V2MnPd8, (100) film, about 13 Å thick (on the ordered crystal's own axes), with Ag for the outermost Pd / DFT (PBEsol) (remark: doubtful) / density of states within about 0.2 eV of the Fermi level 1.052 states/eV per atom / spin polarisation near the Fermi level 21.55 % / largest spin moment on one atom 3.900 μB
CdZn3S3Te(010) surface in #8, thickness t = 5.9 Å / DFT (PBEsol) / surface energy 0.3 J/m2
SrPtAs(11-20) surface in #187, thickness t = 8.5 Å / r2SCAN+SOC / density of states within about 0.2 eV of the Fermi level 0.710 states/eV per atom
Ca5LaN4 in #12 / DFT (PBEsol) / volume 20 Å³/atom